Simulation summary

amorphous form of InGaZnO<sub>4</sub>, Zn atom (neighbours O at 2.02 and 2.09 Å; H at 1.63 and 1.70 Å; nearest metal Ga at 3.08 Å; 1.54 Å from the defect) at an O vacancy holding two H (charge 0; as two H on metals; the missing O was bonded to 1 Ga and 2 Zn; nearest metals Zn at 1.5 Å, Zn at 2.7 Å, Zn at 2.8 Å, Zn at 3.5 Å and Ga at 3.5 Å)
functional: HSE06 on r2SCAN geometries
remark: such values missed their lab check; a learned potential made the glass; the structure isn't a minimum in HSE06; includes a lasting rearrangement of the glass
quadrupole coupling C_Q of ⁶⁷Zn: 14.4 MHz
field-gradient asymmetry η: 0.10